With r2SCAN meta-GGA, we obtain for an O vacancy with 2 La in place of 2 Hf beside it near the interface of monoclinic HfO2(001) on amorphous SiO2 (0.2 Å into the monoclinic HfO2 from interface 1) (remark: one site in one model; a metastable level in HSE06; the same calculation in HSE06 missed its lab check) a trap energy above the monoclinic HfO$_{2}$ valence band, -1/-2 transition of 2.72 eV.